{"compound": "bare Si(100), with buckled dimers (p(2×2)) versus amorphous Si2N2O with 1.7 NH2, 3.4 OH and 3.4 NH per nm²", "system": "initial uptake of Si2H6 with no inhibitor, precursor partial pressure 10 Pa", "method": "transition-state theory on HSE06-D3(BJ)//r2SCAN+rVV10 (no better than guessing on published processes)", "remark": "r2SCAN+rVV10 missed its lab check on sticking probabilities; first steps on ideal surfaces, not a film's selectivity; one patch of a glass that a learned potential made; the limits are for a further step that takes 1 s or no time; the slab has a lower form; this approach missed its lab check on selectivity", "log10 relative uptake rate (bare Si vs. Si2N2O, 500 °C, lower limit)": 7.1, "log10 relative uptake rate (bare Si vs. Si2N2O, 600 °C, lower limit)": 5.6, "upper bound on log₁₀[r_uptake(bare Si)/r_uptake(Si2N2O)] at T = 500 °C": 8.5, "upper bound on log₁₀[r_uptake(bare Si)/r_uptake(Si2N2O)] at T = 600 °C": 7.5}